DFT results

monoclinic Ga3AsP2O12 (C2) was studied in LDA (remark: doubtful), where its directionally averaged hole effective mass (harmonic mean) equals 3.501 m_0.

In3Ga2As5 (Cm) was studied in HSEsol, where its calculated largest spacing between adjacent energy levels near the Fermi level equals 0.517 eV and its calculated energy of the lowest unoccupied state relative to the highest occupied state equals 0.517 eV.